Task: estimate the r²SCAN result for rhombohedral CuO2Tm [R-3m] (remark: 4f levels left out).
Answer: calculated band gap 2.89 eV